Computed values

According to DFT-HSE06, La3YSc4O12 in Pm has a formation enthalpy of -3.67 eV atom⁻¹. According to r²SCAN+rVV10, Hg4Te3S in Pmn21 has a formation enthalpy of -0.16 eV atom⁻¹. According to DFT-r2SCAN, LaAuSb2 in P4/nmm has a formation enthalpy of -0.87 eV atom⁻¹. According to DFT-r2SCAN, MnAu2GeS4 in I-4 has a formation enthalpy of -0.34 eV atom⁻¹. At the DFT-HSE06 level, Co3O2(BO3) in Pbam shows a formation enthalpy of -1.74 eV atom⁻¹. At the r²SCAN+rVV10 level, zircon-type ScPO4 shows a formation enthalpy of -3.23 eV atom⁻¹. According to r²SCAN+rVV10, NaIn5S8 in F-43m has a formation enthalpy of -0.85 eV atom⁻¹. At the DFT-r2SCAN level, Sr2VO4 in I4/mmm shows a formation enthalpy of -3.04 eV atom⁻¹. According to rev-vdW-DF2, Sb4PSe7 in P-3m1 has a formation enthalpy of -0.14 eV atom⁻¹. At the r²SCAN+rVV10 level, Ba2ZnO3 in C2/c shows a formation enthalpy of -2.52 eV atom⁻¹. According to DFT-r2SCAN, CdSiN2 in Pna21 has a formation enthalpy of -0.73 eV atom⁻¹. At the r²SCANh level, Ba2WO5 in Pnma shows a formation enthalpy of -2.94 eV atom⁻¹. According to DFT-HSE06, In3SnO6 in R-3 has a formation enthalpy of -1.48 eV atom⁻¹. At the DFT-r2SCAN level, Li4BiFeTe2O12 in P1 shows a formation enthalpy of -1.53 eV atom⁻¹. At the r²SCANh level, AgTeO3 in P21/m shows a formation enthalpy of -0.79 eV atom⁻¹. According to DFT-r2SCAN, Ac2Hg2Sn3 in C2/m has a formation enthalpy of -0.61 eV atom⁻¹. At the r²SCAN+rVV10 level, Rb2InGe4As7 in Cm shows a formation enthalpy of -0.26 eV atom⁻¹. According to DFT-r2SCAN, Bi4CdO9 in P2/c has a formation enthalpy of -1.10 eV atom⁻¹. At the DFT-r2SCAN level, SrGa2As2O7 in Pnma shows a formation enthalpy of -2.00 eV atom⁻¹. At the r²SCAN+U level, Mg2NiTa2O8 in C2/c shows a formation enthalpy of -2.88 eV atom⁻¹. At the r²SCAN+rVV10 level, AgNb2Te4 in C2/m shows a formation enthalpy of -0.44 eV atom⁻¹. In experiments on Au2O3 (Fdd2), the formation enthalpy is -12.98 kJ/mol (298 K). According to DFT-r2SCAN, Au2O3 in Fdd2 has a formation enthalpy of -0.14 eV atom⁻¹. According to r²SCAN+rVV10, Sn4As3 in R-3m has a formation enthalpy of -0.09 eV atom⁻¹. At the r²SCAN+U level, orthorhombic Gd2TiO5 shows a formation enthalpy of -3.71 eV atom⁻¹.